Within MACE-MPA-0 (machine-learned potential), PbSn3Te3Se (Amm2, no. 38) (remark: doubtful: the cell and its end members may not have kept one structure) is found to have an enthalpy of mixing ΔH_mix from the Cmmm end members PbSn3Te4 and PbSn3Se4 of 6.325 meV per atom.